Computed values

SiHI$_{3}$ on Ni-terminated δ-Ni$_{2}$Si(100), axes b < a < c was studied in rev-vdW-DF2 (remark: some starts fell apart, so it may be short-lived), where its change in zero-point vibrational energy (ZPVE) upon adsorption equals -0.04 eV, its q$_{Bader}$(ads) equals -0.05 e, its work function change upon adsorption at one adsorbate per 1.05 nm² equals -0.11 eV and its highest adsorbate normal-mode frequency (harmonic approximation) equals 1764 cm^-1.
C$_{6}$H$_{6}$ on Mo(110) was studied in rev-vdW-DF2, where its change in zero-point vibrational energy (ZPVE) upon adsorption equals -0.1 eV, its q$_{Bader}$(ads) equals -0.90 e, its work function change upon adsorption at one adsorbate per 1.12 nm² equals -0.67 eV and its highest adsorbate normal-mode frequency (harmonic approximation) equals 3073 cm^-1.
Within rev-vdW-DF2, Al(C2H5)2Cl adsorbed on Al-terminated Al3Ta(110) (remark: some starts fell apart, so it may be short-lived) is found to have a change in zero-point vibrational energy (ZPVE) upon adsorption of 0 eV, a q$_{Bader}$(ads) of -0.95 e, a work function change upon adsorption at one adsorbate per 1.4 nm² of 0.01 eV and a highest adsorbate normal-mode frequency (harmonic approximation) of 2983 cm^-1.
SiCl$_{3}$F(ads) on TaSi$_{2}$(10$\bar{1}$2) with Si termination was studied in rev-vdW-DF2, where its change in zero-point vibrational energy (ZPVE) upon adsorption equals 0.02 eV, its q$_{Bader}$(ads) equals -0.04 e, its work function change upon adsorption at one adsorbate per 1.53 nm² equals 0.06 eV and its highest adsorbate normal-mode frequency (harmonic approximation) equals 900 cm^-1.